Relaxed structures from a DFT study of Mo(C6H6)2 adsorbed on bare θ-TaN(0001), ending in Ta

They can include metastable forms and reference structures, such as a clean host or a free molecule. Learned potentials proposed many of the starting structures, and made any amorphous part.

A slab (12 C, 12 H, 1 Mo, 36 N and 48 Ta atoms), relaxed in r2SCAN+rVV10 with the first 36 atoms held:
109
Lattice="10.1499 0 0 -5.0749 8.79 0 0 0 30" pbc="T T F"
Ta 0 0 5
Ta 5.075 0 5
Ta 2.537 1.465 5
Ta 7.612 1.465 5
Ta 0 2.93 5
Ta 5.075 2.93 5
Ta -2.537 4.395 5
Ta 2.537 4.395 5
Ta 0 5.86 5
Ta 5.075 5.86 5
Ta -2.537 7.325 5
Ta 2.537 7.325 5
N 3.383 0 6.44
N 8.458 0 6.44
N 0.846 1.465 6.44
N 5.921 1.465 6.44
N -1.692 2.93 6.44
N 3.383 2.93 6.44
N 0.846 4.395 6.44
N 5.921 4.395 6.44
N -1.692 5.86 6.44
N 3.383 5.86 6.44
N -4.229 7.325 6.44
N 0.846 7.325 6.44
Ta 0 0 7.88
Ta 5.075 0 7.88
Ta 2.537 1.465 7.88
Ta 7.612 1.465 7.88
Ta 0 2.93 7.88
Ta 5.075 2.93 7.88
Ta -2.537 4.395 7.88
Ta 2.537 4.395 7.88
Ta 0 5.86 7.88
Ta 5.075 5.86 7.88
Ta -2.537 7.325 7.88
Ta 2.537 7.325 7.88
N 3.384 0 9.317
N 0.843 1.463 9.317
N 5.92 1.465 9.317
N 3.381 2.929 9.319
N 8.456 2.931 9.316
N 0.847 4.395 9.322
N 5.919 4.396 9.319
N -1.689 5.858 9.318
N 3.381 5.858 9.327
N 0.851 7.322 9.322
N 5.919 7.325 9.322
N 3.382 8.786 9.323
Ta 10.146 0.002 10.771
Ta 2.532 1.465 10.761
Ta 7.613 1.465 10.762
Ta -0.004 2.93 10.761
Ta 5.075 2.93 10.764
Ta -2.537 4.4 10.764
Ta 2.538 4.392 10.776
Ta 0.002 5.857 10.771
Ta 5.07 5.859 10.773
Ta -2.536 7.324 10.757
Ta 2.542 7.319 10.785
Ta 0.004 8.785 10.76
N 3.391 0.008 12.159
N 8.46 0.01 12.195
N 0.826 1.47 12.175
N 5.918 1.463 12.167
N 3.394 2.909 12.178
N 8.436 2.944 12.182
N 0.837 4.381 12.192
N 5.916 4.395 12.182
N 3.388 5.839 12.231
N -1.674 5.867 12.176
N 0.859 7.328 12.189
N 5.912 7.332 12.187
Ta 5.13 0.005 13.63
Ta 2.547 1.422 13.632
Ta 7.569 1.494 13.623
Ta -0.049 2.941 13.634
Ta 5.045 2.902 13.644
Ta 7.569 4.419 13.641
Ta -2.497 7.329 13.637
Ta 10.123 0.035 13.703
Ta 2.55 4.326 13.701
Ta 0.042 5.858 13.709
Ta 5.157 5.853 13.676
Ta 2.56 7.349 13.712
C 0.639 4.242 15.455
C -3.417 6.204 15.498
C -3.305 8.705 15.51
H -0.168 3.449 15.652
H 2.397 0.784 15.816
Mo 3.261 5.699 15.85
C -2.596 7.427 15.77
C 0.364 0.072 15.917
H -2.947 5.285 15.908
C 0.106 5.601 15.876
C 4.683 7.655 15.927
C 5.291 6.304 15.963
H 2.234 2.848 16.066
C 1.926 3.883 16.134
H -0.827 5.507 16.44
H 0.049 0.928 16.497
H -1.815 7.387 16.52
H 3.736 7.769 16.485
C 1.121 6.442 16.607
H 0.892 7.499 16.699
H 5.146 5.729 16.921
C 2.295 4.501 17.388
C 1.886 5.835 17.634
H 2.938 3.961 18.074
H 2.27 6.385 18.487

A slab (12 C, 12 H, 1 Mo, 36 N and 48 Ta atoms), relaxed in r2SCAN+rVV10 with the first 36 atoms held:
109
Lattice="10.1499 0 0 -5.0749 8.79 0 0 0 30" pbc="T T F"
Ta 0 0 5
Ta 5.075 0 5
Ta 2.537 1.465 5
Ta 7.612 1.465 5
Ta 0 2.93 5
Ta 5.075 2.93 5
Ta -2.537 4.395 5
Ta 2.537 4.395 5
Ta 0 5.86 5
Ta 5.075 5.86 5
Ta -2.537 7.325 5
Ta 2.537 7.325 5
N 3.383 0 6.44
N 8.458 0 6.44
N 0.846 1.465 6.44
N 5.921 1.465 6.44
N -1.692 2.93 6.44
N 3.383 2.93 6.44
N 0.846 4.395 6.44
N 5.921 4.395 6.44
N -1.692 5.86 6.44
N 3.383 5.86 6.44
N -4.229 7.325 6.44
N 0.846 7.325 6.44
Ta 0 0 7.88
Ta 5.075 0 7.88
Ta 2.537 1.465 7.88
Ta 7.612 1.465 7.88
Ta 0 2.93 7.88
Ta 5.075 2.93 7.88
Ta -2.537 4.395 7.88
Ta 2.537 4.395 7.88
Ta 0 5.86 7.88
Ta 5.075 5.86 7.88
Ta -2.537 7.325 7.88
Ta 2.537 7.325 7.88
N 0.848 1.466 9.321
N 5.918 1.46 9.322
N 3.38 2.932 9.323
N 8.459 2.926 9.32
N 0.846 4.399 9.33
N 5.921 4.394 9.316
N -1.69 5.861 9.329
N 3.38 5.859 9.325
N -4.225 7.324 9.321
N 0.842 7.322 9.332
N -1.693 8.789 9.326
N 3.382 8.787 9.323
Ta 5.073 2.926 10.749
Ta 0.003 0.001 10.758
Ta 2.538 1.467 10.766
Ta 7.613 1.461 10.762
Ta 0.005 2.931 10.764
Ta 2.532 4.395 10.777
Ta 7.612 4.389 10.756
Ta -0.006 5.864 10.788
Ta 5.072 5.857 10.756
Ta -2.537 7.326 10.775
Ta 2.534 7.324 10.772
Ta -0.003 8.784 10.776
N 8.478 0.015 12.173
N 5.927 1.445 12.189
N 0.847 1.47 12.188
N 8.464 2.9 12.179
N 3.376 2.952 12.194
N 0.852 4.397 12.207
N 5.925 4.405 12.152
N 3.392 5.837 12.182
N -1.721 5.855 12.187
N -4.223 7.326 12.186
N 0.841 7.33 12.228
N -1.696 8.789 12.204
Ta 10.139 0.005 13.625
Ta 7.617 1.413 13.645
Ta -0.033 2.863 13.645
Ta 5.107 2.975 13.609
Ta 7.604 4.36 13.626
Ta 5.127 5.901 13.621
Ta 2.559 7.307 13.636
Ta 2.541 1.526 13.681
Ta 2.548 4.451 13.694
Ta -0.099 5.738 13.727
Ta -2.559 7.359 13.68
Ta 0.011 8.774 13.71
C 5.753 1.556 15.402
C 3.635 2.872 15.441
C -1.198 4.766 15.523
C 3.515 0.402 15.559
C 0.137 4.137 15.634
C 5.109 2.873 15.724
H 0.046 3.001 15.716
Mo 0.923 7.012 15.732
H 6.805 1.533 15.786
C 2.809 1.687 15.799
H 3.213 3.841 15.775
H -2.052 4.088 15.777
C 5.011 0.298 15.874
H -2.211 6.58 16.003
H -2.132 8.379 16.012
C -1.224 6.113 16.119
H 5.497 3.478 16.534
H 2.092 1.749 16.61
C 1.045 4.715 16.649
H 5.212 0.125 16.941
H 1.948 4.176 16.888
C -0.559 6.385 17.374
C 0.596 5.634 17.625
H -0.954 7.097 18.087
H 1.194 5.809 18.513

The free adsorbate (12 C, 12 H and 1 Mo atoms), relaxed in r2SCAN+rVV10:
25
pbc="F F F"
Mo -0.09 -0.842 0.333
C 1.905 -0.28 0.502
C 1.962 -0.091 -0.933
C 1.774 1.171 -1.485
C 1.459 2.28 -0.699
C 1.29 2.102 0.671
C 1.452 0.857 1.279
H 2.432 -1.113 0.979
H 2.333 -0.895 -1.558
H 1.899 1.292 -2.556
H 1.347 3.258 -1.146
H 1.043 2.955 1.295
H 1.448 0.792 2.36
C -1.682 0.354 -0.497
C -1.499 -0.797 -1.324
C -1.553 -2.104 -0.759
C -1.751 -2.263 0.643
C -1.967 -1.122 1.471
C -1.924 0.184 0.901
H -1.564 1.348 -0.912
H -1.241 -0.674 -2.367
H -1.328 -2.968 -1.369
H -1.703 -3.249 1.086
H -2.061 -1.245 2.541
H -1.979 1.051 1.544

A slab (12 C, 12 H, 1 Mo, 36 N and 48 Ta atoms), relaxed in rev-vdW-DF2 with the first 36 atoms held:
109
Lattice="10.1844 0 0 -5.0922 8.8199 0 0 0 30.102" pbc="T T F"
Ta 0 0 5.017
Ta 5.092 0 5.017
Ta 2.546 1.47 5.017
Ta 7.638 1.47 5.017
Ta 0 2.94 5.017
Ta 5.092 2.94 5.017
Ta -2.546 4.41 5.017
Ta 2.546 4.41 5.017
Ta 0 5.88 5.017
Ta 5.092 5.88 5.017
Ta -2.546 7.35 5.017
Ta 2.546 7.35 5.017
N 3.394 0 6.462
N 8.487 0 6.462
N 0.849 1.47 6.462
N 5.941 1.47 6.462
N -1.698 2.94 6.462
N 3.395 2.94 6.462
N 0.849 4.41 6.462
N 5.941 4.41 6.462
N -1.698 5.88 6.462
N 3.394 5.88 6.462
N -4.243 7.35 6.462
N 0.849 7.35 6.462
Ta 0 0 7.907
Ta 5.092 0 7.907
Ta 2.546 1.47 7.907
Ta 7.638 1.47 7.907
Ta 0 2.94 7.907
Ta 5.092 2.94 7.907
Ta -2.546 4.41 7.907
Ta 2.546 4.41 7.907
Ta 0 5.88 7.907
Ta 5.092 5.88 7.907
Ta -2.546 7.35 7.907
Ta 2.546 7.35 7.907
N 3.395 0 9.349
N 0.846 1.469 9.349
N 5.941 1.47 9.35
N 8.485 2.942 9.348
N 3.393 2.94 9.351
N 0.85 4.41 9.354
N 5.939 4.411 9.351
N -1.695 5.878 9.35
N 3.393 5.878 9.358
N 0.854 7.347 9.354
N 5.939 7.35 9.353
N 3.394 8.816 9.355
Ta 10.179 0.002 10.806
Ta 2.54 1.47 10.797
Ta 7.638 1.47 10.8
Ta -0.004 2.941 10.797
Ta 5.092 2.941 10.801
Ta -2.546 4.415 10.802
Ta 2.547 4.407 10.812
Ta 0.002 5.878 10.806
Ta 5.087 5.88 10.808
Ta -2.545 7.349 10.793
Ta 2.55 7.344 10.821
Ta 0.004 8.815 10.797
N 3.402 0.009 12.197
N 8.489 0.01 12.236
N 0.827 1.475 12.216
N 5.937 1.468 12.207
N 3.404 2.918 12.219
N 8.464 2.956 12.224
N 0.84 4.397 12.23
N 5.936 4.412 12.224
N -1.677 5.89 12.221
N 0.861 7.352 12.229
N 5.93 7.359 12.225
N 3.399 5.857 12.269
Ta 5.143 0.011 13.675
Ta 10.158 0.031 13.746
Ta 2.556 1.423 13.673
Ta 7.597 1.498 13.67
Ta -0.047 2.944 13.675
Ta 5.066 2.914 13.688
Ta 2.559 4.344 13.741
Ta 7.599 4.434 13.687
Ta 5.169 5.874 13.718
Ta -2.508 7.364 13.677
Ta 0.045 5.873 13.75
Ta 2.56 7.368 13.751
C 0.637 4.248 15.501
C -3.428 6.224 15.54
C -3.314 8.733 15.554
H -0.167 3.438 15.701
C -2.604 7.45 15.82
H 2.409 0.788 15.868
C 0.09 5.6 15.925
Mo 3.264 5.729 15.893
C 0.368 0.068 15.97
H -2.955 5.296 15.95
C 5.314 6.323 16.006
C 4.704 7.677 15.981
H 2.261 2.864 16.098
C 1.937 3.903 16.173
H 0.048 0.933 16.55
H -0.851 5.502 16.491
H 3.748 7.789 16.541
C 1.103 6.453 16.648
H -1.823 7.408 16.582
H 0.866 7.517 16.738
H 5.164 5.729 16.961
C 2.298 4.518 17.438
C 1.876 5.853 17.681
H 2.938 3.974 18.136
H 2.245 6.411 18.547

A slab (12 C, 12 H, 1 Mo, 36 N and 48 Ta atoms), relaxed in vdW-DF2 with the first 36 atoms held:
109
Lattice="10.427 0 0 -5.2135 9.03 0 0 0 30.819" pbc="T T F"
Ta 0 0 5.137
Ta 5.214 0 5.137
Ta 2.606 1.505 5.137
Ta 7.82 1.505 5.137
Ta 0 3.01 5.137
Ta 5.214 3.01 5.137
Ta -2.606 4.515 5.137
Ta 2.606 4.515 5.137
Ta 0 6.02 5.137
Ta 5.213 6.02 5.137
Ta -2.606 7.525 5.137
Ta 2.606 7.525 5.137
N 3.475 0 6.616
N 8.689 0 6.616
N 0.869 1.505 6.616
N 6.083 1.505 6.616
N -1.738 3.01 6.616
N 3.475 3.01 6.616
N 0.869 4.515 6.616
N 6.083 4.515 6.616
N -1.738 6.02 6.616
N 3.475 6.02 6.616
N -4.345 7.525 6.616
N 0.869 7.525 6.616
Ta 0 0 8.095
Ta 5.214 0 8.095
Ta 2.606 1.505 8.095
Ta 7.82 1.505 8.095
Ta 0 3.01 8.095
Ta 5.214 3.01 8.095
Ta -2.606 4.515 8.095
Ta 2.606 4.515 8.095
Ta 0 6.02 8.095
Ta 5.213 6.02 8.095
Ta -2.606 7.525 8.095
Ta 2.606 7.525 8.095
N 0.866 1.503 9.572
N 6.082 1.506 9.569
N -1.738 3.011 9.57
N 3.474 3.009 9.571
N 0.868 4.516 9.579
N 6.08 4.518 9.573
N -1.735 6.021 9.575
N 3.476 6.018 9.58
N 0.869 7.52 9.575
N 6.081 7.525 9.58
N -1.74 9.028 9.571
N 3.476 9.027 9.574
Ta 2.601 1.503 11.053
Ta 7.821 1.505 11.051
Ta -0.004 3.012 11.057
Ta 5.214 3.011 11.056
Ta -2.606 4.523 11.056
Ta 2.607 4.511 11.066
Ta -0.001 6.019 11.078
Ta 5.211 6.022 11.077
Ta -2.607 7.525 11.061
Ta 2.609 7.519 11.065
Ta 0.001 9.024 11.052
Ta 5.209 9.029 11.07
N 3.479 0.004 12.486
N 8.7 0.019 12.505
N 0.843 1.502 12.506
N 6.08 1.502 12.488
N 3.488 2.984 12.491
N 8.67 3.022 12.499
N 0.855 4.51 12.532
N 6.085 4.515 12.502
N -1.718 6.033 12.522
N 3.48 5.992 12.545
N -4.35 7.534 12.531
N 0.868 7.527 12.505
Ta 5.246 0.014 13.994
Ta 2.63 1.47 13.994
Ta 7.78 1.535 13.989
Ta -0.039 3.005 14.011
Ta 5.201 2.991 14.012
Ta 2.65 4.468 14.049
Ta 7.791 4.514 13.985
Ta 2.59 7.538 14.022
Ta 10.38 0.067 14.095
Ta 0.048 6.002 14.138
Ta 5.302 6.016 14.101
Ta -2.57 7.525 14.06
C 1.797 0.008 15.974
C 0.534 4.274 16.005
H -0.107 3.343 16.125
Mo 3.282 6.019 16.13
C -3.607 6.546 16.117
H 2.436 0.874 16.239
C -2.739 7.74 16.254
C 0.412 0.175 16.458
C -0.24 5.468 16.458
H -3.176 5.635 16.532
H 2.299 3.105 16.639
H -1.296 5.317 16.63
C 5.375 6.686 16.557
C 1.881 4.1 16.663
C 4.882 8.058 16.772
H 0.1 1.123 16.872
H -1.937 7.734 16.98
C 0.391 6.416 17.339
H 5.158 6.001 17.405
H 3.99 8.205 17.374
H -0.129 7.338 17.569
C 2.252 4.899 17.792
C 1.583 6.15 18.015
H 2.991 4.527 18.492
H 1.928 6.829 18.785
